Relaxed structures from a DFT study of the aqueous cleavage of the Ge-H bond of GeH2(SiH3)-H (a cluster model of SiGe) by water (helped by H3PO4); 3 further explicit waters

They can include metastable forms and fragments. Learned potentials proposed many of the starting structures.

The reactants' complex (1 Ge, 17 H, 8 O, 1 P and 1 Si atoms, singlet), relaxed in B3LYP-D4 in a continuum of water:
28
pbc="F F F"
Si 1.502 1.609 1.812
Ge 2.568 -0.399 1.081
H 3.642 -0.069 0.019
O 0.268 3.139 -2.112
O -1.873 1.515 -1.606
P -1.621 0.161 -1.051
O -2.854 -0.782 -1.266
O -0.42 -0.61 -1.705
O -1.343 0.269 0.497
O 1.616 0.802 -2.406
O -2.62 -3.091 -0.121
O -0.947 -2.002 1.803
H 0.955 2.38 0.671
H 0.416 1.317 2.781
H 2.516 2.455 2.499
H 1.585 -1.405 0.457
H 3.275 -1.088 2.268
H -2.801 -1.707 -0.836
H 0.505 3.584 -1.284
H -0.552 2.628 -1.897
H -3.447 -3.421 0.265
H 0.415 -0.063 -1.931
H 1.261 1.723 -2.293
H 2.385 0.741 -1.818
H -2.048 -2.853 0.644
H -0.011 -2.264 1.803
H -1.162 -0.584 0.992
H -1.212 -1.986 2.737

The products' complex (1 Ge, 17 H, 8 O, 1 P and 1 Si atoms, singlet), relaxed in B3LYP-D4 in a continuum of water:
28
pbc="F F F"
Si -0.598 1.855 -3.133
Ge 1.304 0.642 -2.338
H 0.404 -3.624 1.079
O -0.173 1.949 1.115
O -2.533 0.842 0.92
P -2.445 -0.729 0.781
O -1.758 -1.286 2.083
O -1.501 -1.044 -0.439
O -3.783 -1.326 0.589
O 2.358 -1.286 1.063
O 0.467 -0.193 2.812
O 0.782 0.156 -0.632
H -1.764 0.943 -3.23
H -0.902 2.952 -2.181
H -0.297 2.424 -4.47
H 1.614 -0.668 -3.086
H 2.586 1.478 -2.163
H -0.036 2.889 0.922
H 0.278 1.433 0.396
H 0.356 0.703 2.431
H -0.865 -0.868 2.363
H -0.595 -0.58 -0.483
H 3.31 -1.13 1.164
H 2.261 -2.245 0.944
H 1.187 -0.596 2.276
H 0.543 -3.664 0.332
H 1.453 -0.361 -0.121
H -1.653 1.333 1.008
